- an O vacancy with added 2 H near the interface of SiO2 on 4H-SiC(11-20), 0.6 Å into the amorphous SiO2 from interface 1: HSE (remark: one site in one model; the passivant doesn't stay bonded at the defect; not checked against measurements) binding energy (positive if bound) relative to 2 free H atoms (charge 0 before and after) 5.81 eV, binding energy (positive if bound) relative to 2 free H atoms (Fermi level at mid-gap of 4H-SiC) 5.81 eV, binding energy (positive if bound) relative to 2 free H atoms (Fermi level at the CBM of 4H-SiC) 5.81 eV